Simulation summary

PtSnGe (#216) / DFT (r2SCAN) / mean net atomic charge of Pt from Bader analysis -1.15 e / mean net atomic charge of Sn from Bader analysis 0.84 e / mean net atomic charge of Ge from Bader analysis 0.31 e
PbNi2GeO6 (#146) / r2SCAN+U / mean net atomic charge of Pb from Bader analysis 2.11 e / mean net atomic charge of Ni from Bader analysis 1.32 e / mean net atomic charge of Ge from Bader analysis 2.49 e / mean net atomic charge of O from Bader analysis -1.21 e
Sr2Pt4Si2As (I-4m2) / DFT (r2SCAN) / mean net atomic charge of Sr from Bader analysis 1.43 e / mean net atomic charge of Pt from Bader analysis -1.08 e / mean net atomic charge of Si from Bader analysis 0.84 e / mean net atomic charge of As from Bader analysis -0.22 e
Mn2Au3 (C2/m) / DFT (r2SCAN) / mean net atomic charge of Mn from Bader analysis 0.93 e / mean net atomic charge of Au from Bader analysis -0.62 e
Sr2Pd5Ag12 (R-3m) / DFT (r2SCAN) / mean net atomic charge of Sr from Bader analysis 1.44 e / mean net atomic charge of Pd from Bader analysis -0.29 e / mean net atomic charge of Ag from Bader analysis -0.12 e
CuInTi4Se8 (#160) / DFT (r2SCAN) / mean net atomic charge of Cu from Bader analysis 0.48 e / mean net atomic charge of In from Bader analysis 1.14 e / mean net atomic charge of Ti from Bader analysis 1.60 e / mean net atomic charge of Se from Bader analysis -1.00 e
BiAu3O6 (#12) / DFT (r2SCAN) / mean net atomic charge of Bi from Bader analysis 2.04 e / mean net atomic charge of Au from Bader analysis 1.21 e / mean net atomic charge of O from Bader analysis -0.95 e
LaMg11In (C2/m) / DFT (r2SCAN) / mean net atomic charge of La from Bader analysis 1.12 e / mean net atomic charge of Mg from Bader analysis 0.72 e / mean net atomic charge of In from Bader analysis -4.57 e
TaCuGa (#139) / DFT (r2SCAN) / mean net atomic charge of Ta from Bader analysis 0.97 e / mean net atomic charge of Cu from Bader analysis -0.27 e / mean net atomic charge of Ga from Bader analysis -0.70 e
CaCuGa5 (#123) / DFT (r2SCAN) / mean net atomic charge of Ca from Bader analysis 1.25 e / mean net atomic charge of Cu from Bader analysis -0.40 e / mean net atomic charge of Ga from Bader analysis -0.17 e
MgNiBN (#129) / DFT (r2SCAN) / mean net atomic charge of Mg from Bader analysis 1.74 e / mean net atomic charge of Ni from Bader analysis -0.18 e / mean net atomic charge of B from Bader analysis 0.78 e / mean net atomic charge of N from Bader analysis -2.33 e
YZr4Zn5 (#123) / DFT (r2SCAN) / mean net atomic charge of Y from Bader analysis 1.41 e / mean net atomic charge of Zr from Bader analysis 1.10 e / mean net atomic charge of Zn from Bader analysis -1.16 e
Hf2TiNbN (#123) / DFT (r2SCAN) / mean net atomic charge of Hf from Bader analysis 1.01 e / mean net atomic charge of Ti from Bader analysis 1.04 e / mean net atomic charge of Nb from Bader analysis -1.05 e / mean net atomic charge of N from Bader analysis -2.02 e
CuAmW2O8 (#2) / DFT (r2SCAN) / mean net atomic charge of Cu from Bader analysis 0.84 e / mean net atomic charge of Am from Bader analysis 2.24 e / mean net atomic charge of W from Bader analysis 3.04 e / mean net atomic charge of O from Bader analysis -1.15 e
Ba2Au2Bi (#71) / r2SCAN+rVV10 / mean net atomic charge of Ba from Bader analysis 1.27 e / mean net atomic charge of Au from Bader analysis -0.90 e / mean net atomic charge of Bi from Bader analysis -0.74 e
In5Te6 (#12) / r2SCAN+rVV10 / mean net atomic charge of In from Bader analysis 0.76 e / mean net atomic charge of Te from Bader analysis -0.64 e
CoIrSb2 (#164) / DFT (r2SCAN) / mean net atomic charge of Co from Bader analysis -0.04 e / mean net atomic charge of Ir from Bader analysis -0.85 e / mean net atomic charge of Sb from Bader analysis 0.44 e
YPtP (P63/mmc) / DFT (r2SCAN) / mean net atomic charge of Y from Bader analysis 1.87 e / mean net atomic charge of Pt from Bader analysis -1.14 e / mean net atomic charge of P from Bader analysis -0.72 e
Ca3LaMg8 (#160) / DFT (r2SCAN) / mean net atomic charge of Ca from Bader analysis 1.25 e / mean net atomic charge of La from Bader analysis 0.78 e / mean net atomic charge of Mg from Bader analysis -0.57 e
SrSn2Sb (P4/mmm) / r2SCAN+rVV10 / mean net atomic charge of Sr from Bader analysis 1.31 e / mean net atomic charge of Sn from Bader analysis -0.25 e / mean net atomic charge of Sb from Bader analysis -0.80 e
Ba2InSi (#38) / DFT (r2SCAN) / mean net atomic charge of Ba from Bader analysis 1.15 e / mean net atomic charge of In from Bader analysis -1.00 e / mean net atomic charge of Si from Bader analysis -1.29 e
Ca6Au5 (#71) / DFT (r2SCAN) / mean net atomic charge of Ca from Bader analysis 1.36 e / mean net atomic charge of Au from Bader analysis -1.63 e
C16H15NO4S (#2) / r2SCAN+rVV10 / mean net atomic charge of C from Bader analysis 0.19 e / mean net atomic charge of H from Bader analysis 0.13 e / mean net atomic charge of O from Bader analysis -1.23 e / mean net atomic charge of N from Bader analysis -1.36 e / mean net atomic charge of S from Bader analysis 1.28 e
VNiSb (#129) / DFT (r2SCAN) / mean net atomic charge of V from Bader analysis 0.79 e / mean net atomic charge of Ni from Bader analysis -0.51 e / mean net atomic charge of Sb from Bader analysis -0.28 e